{"compound": "rhombohedral FeNi2Al4", "space_group": "R-3m, rhombohedral", "method": "r2SCAN", "bulk modulus [GPa]": 139}
{"compound": "Cs2Ba3Cu2Sb2S10", "space_group": "C2/m", "method": "r²SCAN+rVV10", "bulk modulus [GPa]": 36}
{"compound": "orthorhombic magnesium cyanamide (MgCN2)", "space_group": "Pnma, orthorhombic", "method": "r2SCAN", "bulk modulus [GPa]": 90}
{"compound": "hexagonal RbLa2C6O6N6Cl", "space_group": "P63/m, hexagonal", "method": "r2SCAN", "bulk modulus [GPa]": 59}
{"compound": "Hf2PtAu", "space_group": "P21/m", "method": "r2SCAN", "bulk modulus [GPa]": 173}
{"compound": "Ga3AsSe3", "space_group": "Cm", "method": "r²SCAN+rVV10", "bulk modulus [GPa]": 47}
{"compound": "orthorhombic Cu3Ag2Au3", "space_group": "Immm, orthorhombic", "method": "r2SCAN", "bulk modulus [GPa]": 139}
{"compound": "tetragonal Sc2FeZnC", "space_group": "P4/mmm, tetragonal", "method": "r2SCAN", "bulk modulus [GPa]": 113}